At the DFT (PBE) level, monoclinic CuTa2Se4 [Pm] shows an E_f of -0.68 eV per atom. At the DFT (PBEsol) level, Sr2PdGa3 [P-6m2] (wavelength: 633, thickness: 10) shows a lowest plasma energy ħω_p over all polarisations of 3.79 eV, a R at 633 nm of 62 %, a −ε′/ε″ (633 nm) of 0.40, a perceptual lightness L* of 82, a red–green coordinate a* of -1 and a b* value of 11.